With r2SCAN+rVV10, we obtain for orthorhombic OsK₂COBr₅ (space group Pnma, orthorhombic) an avg. Bader vol. (K) of 22.8 Å3, an avg. Bader vol. (Os) of 15.3 Å3, an avg. Bader vol. (C) of 9.7 Å3, an avg. Bader vol. (O) of 17.8 Å3 and an avg. Bader vol. (Br) of 36.0 Å3.